Simulation summary

With revTPSS, we obtain for a Si-for-Tl substitution in AuTlS$_{2}$ (P4/mbm) (substitution level 1/8) (remark: doubtful: it includes the strain energy of another functional's geometry) a substitutional energy of 2.68 eV.
Calculations on LiCu2Ag2Zn4 (Immm) with GGA-PBEsol yield a ΔE$_{f}$ of -0.08 eV atom⁻¹.
Calculations on a Cr-for-Al substitution in pseudobrookite-type aluminium titanate (12.5% Cr doping) with HSE yield a computed widest band gap in the vicinity of the Fermi level of 3.887 eV, a computed energy gap between occupied and unoccupied states of 3.887 eV, a total magnetic moment per cell of 3 Bohr magnetons and a highest spin magnetic moment among all atomic sites of 2.531 Bohr magnetons.
With HSE03, we obtain for Y$_{4}$Au$_{5}$In (110) (P4/mmm) (10.0 Å slab) a computed energy band gap of 0.00 eV.